Simulation summary

With MS-B86bl, we obtain for Ca$_2$RuGa$_3$(10$\bar{1}$0) surface [P6$_3$/mmc, no. 194] (d$_{slab}$ = 9.5 Å) a work function of 2.51 eV.
With WC, we obtain for La$_4$CuZn(110) surface [P4/mmm, no. 123] (d$_{slab}$ = 7.9 Å) a work function of 2.12 eV.
With DFT-r2SCAN, we obtain for Cs$_2$RbNbOF$_5$(100) surface [I4mm, no. 107] (d$_{slab}$ = 13.3 Å) a work function of 1.72 eV.
Calculations on NbRh$_2$Zn(100) surface [I4/mmm, no. 139] (d$_{slab}$ = 6.1 Å) with DFT-r2SCAN yield a work function of 4.49 eV.